Computed values

compound & symmetry & system & theory & remark & defect formation enthalpy ΔHf [eV] \\
\hline
InGa3Se2S2 & P3m1, trigonal & neutral S vacancy (V_S) (next to 3 Ga), pure-element reservoirs, 32-atom supercell & DFT-PBE & doubtful: it includes the strain energy of another functional's geometry & 2.91 \\
Sn3Ge3N8 & Pm, monoclinic & neutral Sn vacancy (V_Sn) (site 1 of 3), pure-element reservoirs, 28-atom supercell & DFT (LDA) & doubtful: it includes the strain energy of another functional's geometry & 8.40 \\
In2Al3As2Sb3 & Cm, monoclinic & neutral As on the In site (As_In) (next to 4 Sb), pure-element reservoirs, 30-atom supercell & DFT-PBEsol & - & 1.09 \\
MoB2 & P63/mmc & neutral B vacancy (site 2 of 3), 48-atom cell, B-rich & DFT (LDA) & doubtful: it includes the strain energy of another functional's geometry & 0.72 \\
Th2N2Se & I4/mmm, tetragonal & neutral N vacancy (V_N), pure-element reservoirs, 25-atom supercell & DFT (r2SCAN) & - & 4.50 \\
In6As5Sb & Pm, monoclinic & neutral native Sb interstitial (Sb_i), pure-element reservoirs, 24-atom supercell & PET-OMAD-S (machine-learned potential) & - & 2.66 \\
Al2AsSb & R3m, rhombohedral & neutral O in an interstitial position (O_i), pure-element reservoirs, 28-atom supercell & DFT-PBEsol & - & -2.13 \\
AlBNP & P3m1, trigonal & neutral N vacancy (V_N), 36-atom supercell, -1% in-plane biaxial strain, (0001)-oriented in the ordered crystal's frame, pure-element reservoirs & MACE-MPA-0 (machine-learned potential) & - & 3.51 \\
arsenic(III) selenide & - & neutral As vacancy (V_As) (3-fold site) in a sheet, 30-atom cell, Se-rich growth conditions & DFT-PBE & - & 1.69 \\
hafnium zirconate & I41/a, tetragonal & neutral Zr on the Hf site (Zr_Hf), pure-element reservoirs, 24-atom supercell & vdW-DF-cx & doubtful: it includes the strain energy of another functional's geometry & 0.28 \\
TaNbO5 & Pmc21, orthorhombic & neutral O vacancy (V_O) (next to 1 Nb and 1 Ta), pure-element reservoirs, 28-atom supercell & revPBE & doubtful: it includes the strain energy of another functional's geometry & 5.14 \\
Sn2GeSiO8 & Cmm2, orthorhombic & neutral O vacancy (V_O) (site 4 of 4), pure-element reservoirs, 24-atom supercell & SCAN & doubtful: it includes the strain energy of another functional's geometry & 4.29 \\